gaseous SiMe(NMe2)2 (name: bis(dimethylamido)(methyl)silicon) was studied in r2SCAN-D4//ωB97X-D3(BJ) (remark: not checked against measurements), where its first vertical ionization energy equals 6.31 eV, its adiabatic ionization energy (AIE) equals 5.23 eV, its vertical electron affinity (VEA) equals 0.04 eV, its adiabatic electron affinity equals 0.78 eV and its first VDE of the corresponding monoanion equals 1.34 eV.